Simulation summary

| formula | space group | system | functional | remark | result | measured |
|---|---|---|---|---|---|---|
| La<sub>2</sub>Rh<sub>2</sub>Au | Cmmm | (110) face, 7.6 Å thin film | DFT-r2SCAN | - | work function φ 2.57 eV | - |
| cotunnite hafnia | - | ruthenium substituting for hafnium (Ru<sub>Hf</sub>), 1 out of 8 | DFT-HSE06 | - | a-axis lattice constant 5.644 angstrom; b 3.309 angstrom; c-axis lattice parameter 6.400 angstrom; ⟨d<sub>NN</sub>⟩ (dopant site, 9-fold coordination) 2.326 angstrom; ΔV/V (per-atom volumes) 0.571 % | - |
| Ga<sub>3</sub>Al<sub>3</sub>B<sub>2</sub>P<sub>8</sub> | R3m | - | DD-r2SCANH | - | computed largest energy gap near the Fermi level 1.587 eV; computed highest occupied to lowest unoccupied eigenvalue gap 1.587 eV | - |
| BaSrSeTe | R3m | (11-20) face, 9.3 Å thin film | DFT-HSE06 | - | ionisation energy 4.57 eV | - |
| ZrNbO4 | I41md | (110) surface, 4.8 Å film | DFT (LDA) | - | work function φ 3.97 eV | - |
| NbPt<sub>8</sub> | I4/mmm | neutral interstitial oxygen (O<sub>i</sub>), 27-atom host supercell, Pt-rich regime | DFT-HSE06 | doubtful: it includes the strain energy of another functional's geometry | E<sub>form</sub> 1.98 eV | - |
| niobium | P6<sub>3</sub>/mmc | - | DFT-r2SCAN | - | a-axis lattice constant 5.475 angstrom; c-axis lattice parameter 8.657 angstrom; crystal density 8.237 g/cm3; mean nearest-neighbor separation 2.822 angstrom; shortest interatomic contact 2.670 angstrom | Nb (bc cubic, Im-3m): density = 8.57 g/cm³ (293 K) |
| La<sub>2</sub>IrPt<sub>3</sub>Si<sub>4</sub> | P-4m2 | palladium substituting for platinum (Pd<sub>Pt</sub>) (4-fold site), 1 out of 12 | PET-OMat-S (machine-learned potential) | - | substitutional energy 0.37 eV | - |
| Hf<sub>2</sub>CrB<sub>6</sub> | P6/mmm | (10-10) face, 18.4 Å thin film | DFT-HSE06 | - | computed bandgap 0.00 eV | - |
| HfPd<sub>5</sub>Al | P4/mmm | titanium substituting for hafnium (Ti<sub>Hf</sub>), 25% Ti doping | SCAN | - | density of states N(E) averaged over approximately E<sub>F</sub> ± 0.4 eV 0.214 states/eV per atom | - |
| C15 CeNi<sub>2</sub> | - | gadolinium substituting for cerium (Gd<sub>Ce</sub>), 1 out of 8 | DFT-PBEsol | - | a-axis lattice constant 7.066 angstrom; ⟨d<sub>NN</sub>⟩ (dopant site, 16-fold coordination) 2.971 angstrom; ΔV/V (per-atom volumes) 0.173 % | - |
| Sc<sub>2</sub>GaAlN<sub>4</sub> | C2/m | (010) face, 7.7 Å thin film | DFT-HSE06 | - | mean nearest-neighbor separation 2.014 angstrom; slab thickness between the outermost nuclei 6.179 angstrom; shortest interatomic contact 1.910 angstrom | - |
| K2S2O5 | P21/m | (010) surface, 9.2 Å film | HISS | - | computed bandgap 5.14 eV | - |
| La2NiSn4 | Amm2 | (010) surface, 6.8 Å film | MACE-MPA-0 (machine-learned potential) | - | surface energy per unit area 0.91 J/m² | - |
| Rh<sub>2</sub>CuAl | P4/mmm | neutral copper-on-rhodium antisite (Cu<sub>Rh</sub>), 32-atom simulation cell | DFT-PBEsol | - | density of states N(E) averaged over approximately E<sub>F</sub> ± 0.4 eV 0.765 states/eV per atom | - |
| In3Te4 | R-3m | Nb substituting for In (site 1 of 2), 1 in 12 | optB88-vdW | - | density of states N(E) averaged over approximately E<sub>F</sub> ± 0.4 eV 0.445 states/eV per atom | - |
| CoCrP<sub>2</sub> | Pmc2<sub>1</sub> | - | v2-sregTM | - | density of states N(E) averaged over approximately E<sub>F</sub> ± 0.2 eV 0.319 states/eV per atom; spin polarization near E<sub>F</sub> -46.92 %; largest single-site spin moment (m<sub>max</sub>) 1.259 Bohr magnetons | - |
| Mn2VPO7 | Cm | - | r2SCAN+rVV10 | - | largest single-site spin moment (m<sub>max</sub>) 4.190 Bohr magnetons | - |
| Pt<sub>2</sub>AuGa<sub>2</sub> | P4/mbm | - | DFT-r2SCAN | - | density of states N(E) averaged over approximately E<sub>F</sub> ± 0.2 eV 0.233 states/eV per atom | - |
| Co3ZnC | R-3m | In substituting for Zn, 1 in 7 | r2SCAN+rVV10 | doubtful: the cells may be in different spin or electronic states, so their differences needn't come from the stated change | density of states N(E) averaged over approximately E<sub>F</sub> ± 0.4 eV 0.687 states/eV per atom; spin polarization near E<sub>F</sub> -46.26 %; total spin magnetic moment of the cell 25.03 Bohr magnetons; largest single-site spin moment (m<sub>max</sub>) 1.460 Bohr magnetons | - |
| ordered Hf<sub>1.5</sub>Zr<sub>0.5</sub>Co | Pmc2<sub>1</sub> | (110) face, 11.4 Å thin film | PET-OMat-S (machine-learned potential) | - | surface energy per unit area 1.80 J/m² | - |
| Sn<sub>2</sub>Si<sub>7</sub>C<sub>3</sub> | Cm | - | DFT-r2SCAN | - | crystal density 3.938 g/cm3; mean nearest-neighbor separation 2.068 angstrom; a-axis lattice constant 13.62 angstrom; b 3.524 angstrom; c-axis lattice parameter 8.519 angstrom; conventional-cell β 104.2 deg | - |
| ordered Ga<sub>0.5</sub>Al<sub>0.5</sub>Sb | Pca2<sub>1</sub> | (110) face, 10.6 Å thin film | optB88-vdW | - | ionisation energy 4.39 eV | - |
| TiMnIrGe | F-43m | neutral vacancy on the titanium sublattice (V<sub>Ti</sub>), 32-atom simulation cell | PBEsol0 | - | computed largest energy gap near the Fermi level 1.240 eV; computed highest occupied to lowest unoccupied eigenvalue gap 1.240 eV | - |